compound	space group	case	method	remark	result
OsPa (1 1 0)	Pm-3m, cubic	-	PBE	-	specific surface energy 1.1 J/m²
Sn8Ni9Hf8	F-43m, cubic	oxygen interstitial (O_i)	r2SCAN	-	binding energy of an extra oxygen atom to the host lattice 1.75 eV; ΔV on adding one O atom 9.9 Å^3; change in the cell's net magnetic moment due to a single oxygen interstitial 0.00 Bohr magnetons
oxygen-bridged dimer H2N–Si–O–Si(O)–H	-	-	PBE	-	strain and steric energy penalty 0.63 eV per dimer
ZrNiP	P-6m2	(10-11) surface	PET-MAD, on a structure that it relaxed and DFT didn't	-	nitrogen adatom adsorption energy Ead predicted by an ML potential on its own relaxed structure -1.86 eV
Pt3Sn/Ru(0001) at +1.5% strain, 170 °C, 1500 Pa	-	-	RPBE	-	minimum exchange energy with the second layer 1.15 eV; Ea(O + H) 0.56 eV; ΔE‡(OH + H) 0.43 eV
CuNiY2 (1 1 0)	Fm-3m, cubic	NSP calculation	r2SCAN	-	E_vac − EF 3.2 eV
Ti2CuHg	P4mm	-	r2SCAN	-	ΔEf -0.1 eV atom⁻¹
MgZrIr2Sb2	P-4m2	-	r2SCAN, for its lowest face	-	specific surface energy 1.26 J/m²; work function 4.35 eV
BeCuBr3	P222_1, orthorhombic	-	r2SCAN+rVV10	-	ΔEf -0.8 eV atom⁻¹
Th2N2S	P-3m1, trigonal	-	HSE06	-	net spin moment 0.0 μB per atom
CdPb2F6	Immm, orthorhombic	-	HSE06	-	computed Eg^dir 5.50 eV
PbAu2Np	Fm-3m, cubic	-	r2SCAN	-	net spin moment 1.0 μB per atom
AlNiNd	Pnma, orthorhombic	-	r2SCAN	-	ΔEf -0.5 eV atom⁻¹
RuY	Pm-3m, cubic	-	PBE	-	ΔEf -0.3 eV atom⁻¹
SnGeS2	P2_1/m, monoclinic	-	HSE06	-	computed Eg^dir 1.31 eV
Ga5NiMg	P4/mmm, tetragonal	-	r2SCAN	-	cell volume per atom 16 Å3/atom
B2 CoTi	Pm-3m, cubic	-	r2SCAN	-	net spin moment 0.4 μB per atom
Be2InF7	P21	-	r2SCAN+rVV10	-	net spin moment 0.0 μB per atom
Ga30In6N36:As	-	-	HSE06 momentum matrix elements and transition energies	-	radiative electron-capture coefficient Cn 3.00 10⁻¹³ cm³/s
AlPtThGe2	I4mm, tetragonal	-	r2SCAN+rVV10	-	cell volume per atom 19 Å3/atom
AcTe (1 0 0)	Fm-3m, cubic	-	r2SCAN	-	E_vac − EF 2.5 eV
PdK2O2 (1 1 0)	Immm, orthorhombic	-	r2SCAN+rVV10	-	specific surface energy 0.6 J/m²
HO-Si-Si(O)-F dimer structure (ε = +0.5%)	-	-	VASP (PBE, half hole)	-	O 1s XPS peak shift -0.31 eV; ΔBE(Si 2p, right atom) 1.28 eV
⅓ CCH + ⅓ CN + ⅓ H on the C face of 3C-SiC(111) at +0.8% strain	-	-	PBEsol	counted from the hydrogen-terminated face	surface stress change -0.752 N/m